{"formula": "the reaction CH3CH2I* → CH3CHI* + H* on Ru(0001) precovered with 2.9 tmm per nm²", "case": "1.02 nm² cell, tmm: trimethylenemethane", "xc": "RPBE//rev-vdW-DF2", "remark": "it binds differently on the clean surface; the clean surface's value is doubtful; further bonds break past the saddle", "energy of the transition state less that on the clean surface, both relative to the gas [eV]": 3.12}
{"formula": "the reaction SiCl4* → SiCl3* + Cl* on Ni-terminated δ-Ni2Si(100) (axes b < a < c) precovered with 2.9 CH2CHCH2 per nm²", "case": "1.05 nm² cell", "xc": "optB88-vdW//rev-vdW-DF2", "remark": "the same calculation in rev-vdW-DF2 missed its lab check on clean surfaces' barriers; the layer rearranges into a higher form than its reference, and a lower one may exist; it binds differently on the clean surface; the clean surface's value is doubtful", "energy of the transition state less that on the clean surface, both relative to the gas [eV]": 0.90}
{"formula": "elementary step N₂H₄* → NH₂NH* + H* on (CH₃)₃CN-covered Mo(321) with 3.0 preadsorbed (CH₃)₃CN per nm²", "case": "supercell area of 1.67 nm²", "xc": "RPBE//rev-vdW-DF2", "remark": "the layer has a lower arrangement that the search missed; the search may have missed a lower arrangement of the layer; the clean surface's cell may differ in width", "energy of the transition state less that on the clean surface, both relative to the gas [eV]": 0.49}
{"formula": "reaction SiH3N(CH3)2* → N(CH3)2* + SiH3* on Si-terminated IrSi(011) (axes b < a < c) precovered with 7.6 Si per nm²", "case": "supercell area of 1.57 nm²", "xc": "r2SCAN+rVV10//rev-vdW-DF2", "remark": "the same calculation in rev-vdW-DF2 missed its lab check on clean surfaces' barriers; the clean surface's value is doubtful", "energy of the transition state less that on the clean surface, both relative to the gas [eV]": 0.87}
{"formula": "H transfer to the surface (SiHCl₃* → SiCl₃* + H*) on the Si-terminated (112) slab of tetragonal MoSi₂ with a preadsorbed Br layer of 6.5 atoms nm⁻²", "case": "supercell area of 1.24 nm²", "xc": "r2SCAN+rVV10//rev-vdW-DF2", "remark": "the same calculation in rev-vdW-DF2 missed its lab check on clean surfaces' barriers; the layer has a lower arrangement that the search missed; the surface itself rearranges; counts from the reactant's rearranged layer; the top may be too high, as its layer is in a higher form than the reactant's; it binds differently on the clean surface", "energy of the transition state less that on the clean surface, both relative to the gas [eV]": 0.99}
{"formula": "reaction Rh(hfac)(CO)2* → Rh(CF3C(O)CC(CF3)O)(CO)2* + H* on Rh(211) precovered with 10.1 H per nm²", "case": "1.78 nm² cell, hfac: hexafluoroacetylacetonate", "xc": "optB88-vdW//rev-vdW-DF2", "remark": "the same calculation in rev-vdW-DF2 missed its lab check on clean surfaces' barriers; the barrier may be far too high, as the path may not begin at the reactant's lowest pose; it binds differently on the clean surface", "energy of the transition state less that on the clean surface, both relative to the gas [eV]": 1.00}
{"formula": "decomposition of adsorbed MoOCl to adsorbed MoO and adsorbed Cl on silicon-terminated Mo₃Si(110) with 14.8 preadsorbed silicon atoms per square nanometer", "case": "supercell area of 1.35 nm²", "xc": "RPBE//rev-vdW-DF2", "remark": "the layer has a lower arrangement that the search missed; the surface itself rearranges", "energy of the transition state less that on the clean surface, both relative to the gas [eV]": -0.58}
{"formula": "elementary step (CH₃)₂NNH₂* → CH₃N(CH₂)NH₂* + H* on NH-covered Ir(111) with 7.8 preadsorbed NH per nm²", "case": "supercell area of 1.03 nm²", "xc": "RPBE//rev-vdW-DF2", "remark": "the layer has a lower arrangement that the search missed; it binds differently on the clean surface", "energy of the transition state less that on the clean surface, both relative to the gas [eV]": 1.61}
{"formula": "reaction Ni(iPr-dad)2* → Ni(iPr-dad)* + iPr-dad* on Ni/Si-terminated NiSi(111) precovered with 3.9 Cl per nm²", "case": "1.54 nm² cell, iPr-dad: 1,4-diisopropyl-1,4-diazabutadiene", "xc": "RPBE//rev-vdW-DF2", "remark": "the search may have missed a lower arrangement of the layer; the clean surface's value is doubtful; it binds differently on the clean surface", "energy of the transition state less that on the clean surface, both relative to the gas [eV]": 0.72}
{"formula": "the reaction SiH3Cl* → SiH3* + Cl* on Si-terminated tetragonal WSi2(112) precovered with 4.8 CH3 per nm²", "case": "1.24 nm² cell", "xc": "RPBE//rev-vdW-DF2", "remark": "the barrier may be too high, as the path starts above the reactants' lowest state; the surface itself rearranges; the layer rearranges into a higher form than its reference, and a lower one may exist; DFT didn't follow the whole path; it binds differently on the clean surface", "energy of the transition state less that on the clean surface, both relative to the gas [eV]": 1.94}
{"formula": "the reaction SiH4* → SiH3* + H* on Ru/Si-terminated CsCl-type RuSi(110) precovered with 8.2 Cl per nm²", "case": "0.97 nm² cell", "xc": "RPBE//rev-vdW-DF2", "remark": "the layer has a lower arrangement that the search missed; the surface itself rearranges; the layer rearranges into a higher form than its reference, and a lower one may exist; the search may have missed a lower arrangement of the layer", "energy of the transition state less that on the clean surface, both relative to the gas [eV]": 1.26}
{"formula": "reaction Ti(N(CH3)2)3(Cp)* → Ti(cyclo[CCHCHCHCH])(N(CH3)2)3* + H* on Si-terminated C54-TiSi2(111) precovered with 7.7 CH3 per nm²", "case": "supercell area of 1.82 nm²", "xc": "rev-vdW-DF2", "remark": "this method missed its lab check on clean surfaces' barriers; the barrier may be too high, as the path starts above the reactants' lowest state; the surface itself rearranges; the layer rearranges into a higher form than its reference, and a lower one may exist; the clean surface was searched harder than the layer; it binds differently on the clean surface", "energy of the transition state less that on the clean surface, both relative to the gas [eV]": 2.39}
{"formula": "reaction Cu(P(CH3)3)(acac)* → Cu(acac)* + P(CH3)3* on Al-terminated θ-CuAl2(001) precovered with 5.5 CH3 per nm²", "case": "1.83 nm² cell, acac: acetylacetonate", "xc": "r2SCAN+rVV10//rev-vdW-DF2", "remark": "the same calculation in rev-vdW-DF2 missed its lab check on clean surfaces' barriers; the saddle has no imaginary mode on a rigid slab; the surface itself rearranges; the layer rearranges into a higher form than its reference, and a lower one may exist; the clean surface was searched harder than the layer; the clean surface's value is doubtful; further bonds break past the saddle", "energy of the transition state less that on the clean surface, both relative to the gas [eV]": 1.22}
{"formula": "SiCl₄* → SiCl₃* + Cl* on Si-terminated PtSi(011) (b < a < c) with 10.1 Pt nm⁻² preadsorbed", "case": "supercell area of 1.58 nm²", "xc": "RPBE//rev-vdW-DF2", "remark": "it binds differently on the clean surface", "energy of the transition state less that on the clean surface, both relative to the gas [eV]": -0.31}
{"formula": "Co(CH₂CHCH₂)(CO)₃(ads) → Co(CH₂CHCH)(CO)₃(ads) + H(ads) on CoSi₂(111) (Si termination, Co precoverage 6.1 nm⁻²)", "case": "supercell area of 1.49 nm²", "xc": "optB88-vdW//rev-vdW-DF2", "remark": "the same calculation in rev-vdW-DF2 missed its lab check on clean surfaces' barriers; it binds differently on the clean surface; further bonds break past the saddle", "energy of the transition state less that on the clean surface, both relative to the gas [eV]": -0.98}